{"formula": "Ca2Na3SbO6 (103) surface", "sg": "Fddd", "xc": "r2SCAN", "remark": "on (103), nearest to O", "DFT-r2SCAN reaction barrier for H2 dissociation starting from the free molecule and clean surface [eV]": 0.05, "dissociation barrier of adsorbed H2 (r2SCAN) [eV]": 0.13, "E_TS(H2 dissociation, r²SCAN) [eV]": 0.05}
{"formula": "SnNi6W (0001) surface", "sg": "P-3m1", "xc": "r2SCAN", "remark": "on (0001), nearest to Ni", "DFT-r2SCAN reaction barrier for H2 dissociation starting from the free molecule and clean surface [eV]": 0.12}